First-principles data

Task: estimate the r2SCAN result for the (001) surface plane of BaRuSi in P4/nmm.
Answer: work function φ 2.3 eV

Q: What does r2SCAN give for Sc3Hf2TiC4 in P3m1?
A: The atomic volume is 15 Å3/atom.